tetragonal YNbO4, Te incorporated on the Nb sublattice, 25% Te-doped by DFT (PBEsol) (remark: doubtful: this method may have relaxed the cell to another structure than the given one) -> maximum spin magnetic moment on a single atom 0.160 Bohr magnetons
MnN4H8Cl2 (space group C2/m) by DFT (r2SCAN) -> maximum spin magnetic moment on a single atom 4.444 Bohr magnetons
rhombohedral ScIn2CrO6 (space group R3) by AK13 -> maximum spin magnetic moment on a single atom 2.943 Bohr magnetons
orthorhombic GdAlO3 by TASK -> maximum spin magnetic moment on a single atom 6.750 Bohr magnetons; vs lab value: ordered moment = 6.1 μB (for Gd, below 0.83 of the Néel temperature, neutron diffraction)
η-Ti4Ni2O by HISS -> maximum spin magnetic moment on a single atom 0.560 Bohr magnetons
triclinic Mn3AlTe6 (space group P1) by hybrid DFT (HSE06) -> maximum spin magnetic moment on a single atom 4.266 Bohr magnetons
trigonal MnPd2O6 (space group P-31m) by PBEsol+SOC -> maximum spin magnetic moment on a single atom 2.706 Bohr magnetons, maximum absolute local orbital moment 0.019 Bohr magnetons
trigonal CsMnCrF6 (space group P312) by vdW-DF-C09 -> maximum spin magnetic moment on a single atom 4.588 Bohr magnetons
hexagonal BaMnCO3F2 (space group P63/m), neutral vacant Ba site, 48-atom supercell by r2SCAN+rVV10 (remark: doubtful: the cell's symmetry or starting geometry may have kept it from a lower structure) -> maximum spin magnetic moment on a single atom 3.998 Bohr magnetons
monoclinic MnGa2O4 (110) surface (space group C2/m), slab thickness = 5.7 Å by DFT-LDA (remark: not the ground state) -> maximum spin magnetic moment on a single atom 4.735 Bohr magnetons
monoclinic La2MnNiO6 (010) surface (space group P21/c), slab thickness = 8.1 Å by DFT (r2SCAN) -> maximum spin magnetic moment on a single atom 2.737 Bohr magnetons
tetragonal CsRb2IrO4 (space group I-4m2) by HLE16 -> maximum spin magnetic moment on a single atom 0.888 Bohr magnetons
monoclinic NaMn3O6 (010) surface (space group C2/m), slab thickness = 4.2 Å by SOGGA -> maximum spin magnetic moment on a single atom 3.099 Bohr magnetons
rhombohedral Al6BP7 (space group R3m), neutral vacant Al site (site 6 of 6), 56-atom supercell by DFT-LDA -> maximum spin magnetic moment on a single atom 0.271 Bohr magnetons
MgV2O5 (space group Cmcm) by Hartree-Fock -> maximum spin magnetic moment on a single atom 0.856 Bohr magnetons
cubic HfIrCoIn (110) surface (space group F-43m), slab thickness = 4.5 Å by DFT (PBEsol) -> maximum spin magnetic moment on a single atom 0.000 Bohr magnetons